- c-elemental silicon, substitutional Al (Al_Si), defect charge -1, concentration 1e20 cm⁻³, carrier-phonon scattering not included: HSE06 (partly with r2SCAN force constants) + T-matrix and Boltzmann transport (remark: the same calculation in r2SCAN missed its lab check on dopants that give free carriers) mean phonon-defect scattering rate from the mass change alone (1 THz) 4e-05 ns⁻¹, mean phonon-defect scattering rate from the mass change alone (1.5 THz) 0.00022 ns⁻¹, mean phonon-defect scattering rate from the mass change alone (2 THz) 0.00075 ns⁻¹, mean phonon-defect scattering rate from the mass change alone (3 THz) 0.0060 ns⁻¹, mean phonon-defect scattering rate from the mass change alone (4 THz) 0.042 ns⁻¹, mean phonon-defect scattering rate from the mass change alone (6 THz) 0.086 ns⁻¹